r2SCAN predicts that Ga<sub>3</sub>Pt<sub>2</sub> (P-3m1, no. 164) has a density of 12.12 g/cm³, an energy above competing phases of 62 meV/atom, a cohesive energy of 4.58 eV/atom and a states at Fermi level of 0.29 per eV per atom.

r2SCAN+rVV10, against HSE06's band edges predicts that the B<sub>C</sub> defect in ordered Ge<sub>0.2</sub>Si<sub>0.8</sub>C (P6<sub>3</sub>mc, no. 186) has a defect's donor level, below the conduction-band bottom of 2.60 eV, a dopant acceptor level above the valence-band top of 1.06 eV and a defect's deepest level, from the nearer band edge of 1.06 eV.

r2SCAN predicts that Na<sub>26</sub>ScNb<sub>7</sub>O<sub>32</sub> (P1, #1) has a voltage for the loosest Na atom of 0.64 V, a volume that the loosest Na atom takes up of 14.0 Å³, a binding energy of the loosest Na atom of 0.64 eV, a change of the cell's net moment with one Na atom removed of 1 μB and a voltage at which the first Na leaves of 0.64 V.

r2SCAN+U predicts that Ta<sub>2</sub>Pt<sub>2</sub>Cu<sub>3</sub>O<sub>12</sub> (Pn-3, no. 201) (remark: the magnetic order is undecided) has a largest atomic moment of 0.67 μB, a magnetisation of 0.17 T and a lead of parallel spins over the best other order of 0.0 meV per magnetic atom.

HSE06 predicts that Y<sub>7</sub>Li<sub>3</sub>Ge<sub>2</sub>S<sub>8</sub> (P1, no. 1) has a theoretical least direct gap of 0.68 eV and a theoretical band gap with spin-orbit coupling of 0.67 eV.

r2SCAN gives the (010) surface of AgInGeS4 (Pna21) an ionization potential of 6.36 eV.

r2SCAN predicts that Zr<sub>2</sub>BaCAs<sub>2</sub> (P4/mmm, no. 123) has a formation energy of -1.04 eV/atom.

LDA predicts that Ba<sub>4</sub>RbO<sub>4</sub> (I4/m, no. 87) (compare: mixture) has a theoretical band gap in LDA of 0.00 eV.